Simulation summary

- (001)-oriented RhRu₂ surface (Cmcm), 8.5 Å film: DFT (r2SCAN) (remark: doubtful: it includes the strain energy of another functional's geometry) surface energy γ 2.64 J m-2
- (100)-oriented orthorhombic GeN₂Zn surface, 5.4 Å film: revPBE+D3(BJ) (remark: doubtful: it includes the strain energy of another functional's geometry) surface energy γ 1.99 J m-2
- (100)-oriented Ge₂NiPd surface (Pmn2₁), 3.5 Å film: DFT (r2SCAN) surface energy γ 1.15 J m-2
- (10-10)-oriented BiKS₂ surface (R-3m), 7.2 Å film: PBE+D3 (remark: doubtful: it includes the strain energy of another functional's geometry) surface energy γ 0.76 J m-2
- (100)-oriented ordered Zr₀.₅Ti₀.₅Si surface (Pmn2₁), 7.5 Å film: DFT (PBEsol) (remark: doubtful: it includes the strain energy of another functional's geometry) surface energy γ 2.07 J m-2
- ZrO2 (P42/nmc), (101) surface, 11.8 Å film: PET-MAD-S 1.6 (machine-learned potential) surface energy γ 1.27 J m-2; vs experiment: ZrO2 (tetragonal, P42/nmc): mean surface energy = 0.9 J/m² (nanostructure, surface enthalpy, nanocrystalline samples, area from XRD crystallite size, oxide melt solution calorimetry)
- ScAuGe (P4/nmm), (100) surface, 11.9 Å film: DFT (PBE) surface energy γ 0.74 J m-2
- (001)-oriented Co₂PtSi₆ surface (Immm), 22.8 Å film: DFT (PBEsol) surface energy γ 1.98 J m-2